DFT results

## Ni-Fe compound NiFe (R-3m, No. 166)
MS-B86bl results
remark: doubtful: it includes the strain energy of another functional's geometry
relative energy E_rel (reference: P42/mmc structure): 87.86 meV/atom